DFT results

According to r2SCAN+rVV10 with HSE06 band edges, the Cu(110)/1L WS$_{2}$ contact (remark: this method failed a lab check: a barrier's change between two contacts, against spectra) has a Schottky barrier height for electrons of 0.563 eV and a Schottky barrier height for holes of 1.504 eV.
According to r2SCAN+rVV10 with HSE06 band edges, the Ca(111)/tetragonal zirconia-structured HfO$_{2}$(101) interface has a Schottky barrier height for electrons of 1.22 eV.
According to r2SCAN with HSE06 band edges, Au on an AlAs(110) substrate (remark: this method failed a lab check: a barrier's change between two contacts on one III–V crystal; this method failed a lab check: a barrier's change between two nitrides or other such compounds on Si or Ge) has a Schottky barrier height for electrons of 1.10 eV and a Schottky barrier height for holes of 0.89 eV. As measured, Au on AlAs has a Schottky barrier for electrons of 1.2 eV (300 K, n-type) and a Schottky barrier for holes of 0.96 eV (interface Fermi level above valence band maximum).
At the r2SCAN+rVV10 with HSE06 band edges level, a Fm$\bar{3}$m ScSe(100) contact on Cm B$_{4}$C(010) (remark: this method failed a lab check: a barrier's change between two metals on one substrate) shows a Schottky barrier height for electrons of 2.28 eV and a Schottky barrier height for holes of 1.50 eV.
According to r2SCAN+rVV10 with HSE06 band edges, a P6$_{3}$/mmc La(0001) contact on Cmc2$_{1}$ Si$_{2}$N$_{2}$O(010) (remark: this method failed a lab check: a barrier's change between two metals on one substrate) has a Schottky barrier height for electrons of 3.01 eV and a Schottky barrier height for holes of 3.65 eV.
At the r2SCAN with HSE06 band edges level, ZrNi$_{2}$Si$_{2}$ on a GaSb(110) substrate (remark: this method failed its lab check) shows a Schottky barrier height for electrons of 0.37 eV and a Schottky barrier height for holes of 0.17 eV.
According to r2SCAN+rVV10 with HSE06 band edges, P63/mmc Ru2B3(10-12) on I41/a BaWO4(101) (remark: this method failed a lab check: a barrier's change between two metals on one substrate) has a Schottky barrier height for electrons of 2.21 eV and a Schottky barrier height for holes of 4.01 eV.
At the r2SCAN meta-GGA level, P impurity on the Si site at the interface between C54-phase TiSi$_{2}$(311) and Si(111) (impurity sheet density 1.3×10¹⁴ cm⁻²) (remark: an idealized interface; this method failed its lab check) shows an n-type SBH of 0.24 eV and a hole barrier height of 0.54 eV.
According to r2SCAN+rVV10 with HSE06 band edges, Fm-3m LuS(100) on P63/mmc CaIn2P2(10-10) (remark: this method failed a lab check: a barrier's change between two metals on one substrate) has a Schottky barrier height for electrons of 1.38 eV and a Schottky barrier height for holes of -0.23 eV.
At the r2SCAN with hybrid band edges level, an a-GaLuO$_{3}$ gate dielectric on 4H-SiC (remark: a learned potential made the glass; this method failed a lab check: barrier for electrons) shows a CBO (GaLuO$_{3}$ − 4H-SiC) of -0.386 eV.
At the r2SCAN+rVV10 with HSE06 band edges level, a Pm$\bar{3}$m ZrIr$_{3}$(110) contact on Cc Cu$_{2}$GeSe$_{3}$(010) (remark: this method failed a lab check: a barrier's change between two metals on one substrate) shows a Schottky barrier height for electrons of 0.01 eV and a Schottky barrier height for holes of 0.47 eV.
According to r2SCAN with hybrid band edges, an a-Si$_{0.8}$Al$_{0.2}$O$_{1.9}$ gate dielectric on 1L WS$_{2}$ (remark: a learned potential made the glass; this method failed its lab check) has a CBO (Si$_{0.8}$Al$_{0.2}$O$_{1.9}$ − WS$_{2}$) of 2.526 eV and a VBO (WS$_{2}$ − Si$_{0.8}$Al$_{0.2}$O$_{1.9}$) of 4.361 eV.
At the r2SCAN+rVV10 with HSE06 band edges level, Pm-3m ScAl3(111) on P41212 TeO2(101) (remark: this method failed a lab check: a barrier's change between two metals on one substrate) shows a Schottky barrier height for electrons of 0.41 eV and a Schottky barrier height for holes of 3.71 eV.
According to r2SCAN+rVV10 with HSE06 band edges, P42/mnm RuO2(100) on I41/a CaZnF4(001) (remark: this method failed a lab check: a barrier's change between two metals on one substrate) has a Schottky barrier height for electrons of 3.11 eV and a Schottky barrier height for holes of 4.72 eV.
According to r2SCAN with HSE06 band edges, Ru$_{2}$Si on a CdS(000$\bar{1}$) substrate (remark: this method failed a lab check: a barrier's change between two contacts on one III–V crystal; this method failed a lab check: a barrier's change between two nitrides or other such compounds on Si or Ge) has a Schottky barrier height for electrons of 1.04 eV and a Schottky barrier height for holes of 1.13 eV.
According to r2SCAN with HSE06 band edges, ZrSi on a Si(001) substrate, with segregated Sb (remark: this method failed its lab check) has a Schottky barrier height for electrons of 0.30 eV and a Schottky barrier height for holes of 0.82 eV.